| Crystal | Space group | System | Method | Result |
|---|---|---|---|---|
| AlSiAsS | P3m1 | - | r2SCAN+rVV10 and r2SCAN | strongest infrared line wavenumber 375 cm⁻¹; maximum IR mode intensity 656 km/mol; total infrared intensity 955 km/mol; highest polar LO phonon frequency 515 cm⁻¹ |
| Dy4Rh7Ge6 | Im-3m | - | r2SCAN | frequency-pressure slope of the highest phonon mode 2.7 cm-1/GPa; −∂ln ν/∂ln V for the topmost phonon mode 1.55; lowest mode Grüneisen parameter γi, excluding modes below 50 cm-1 1.3; bulk modulus of elasticity 147 GPa |
| Sr4Zn3F14 | P-62m | conduction electrons | r2SCAN + spin-orbit coupling | thermopower at 600 K for a doping level of 1e+18 cm⁻³ -513 μV K⁻¹; thermopower at 600 K for a doping level of 1e+19 cm⁻³ -316 μV K⁻¹; thermopower at 600 K for a doping level of 1e+20 cm⁻³ -138 μV K⁻¹ |
| CdBe2Se3 | Fdd2 | holes | r2SCAN + spin-orbit coupling | thermopower at 300 K for a doping level of 1e+18 cm⁻³ 466 μV K⁻¹; thermopower at 300 K for a doping level of 1e+19 cm⁻³ 278 μV K⁻¹; thermopower at 300 K for a doping level of 1e+20 cm⁻³ 136 μV K⁻¹; thermopower at 300 K for a doping level of 1e+21 cm⁻³ 40 μV K⁻¹ |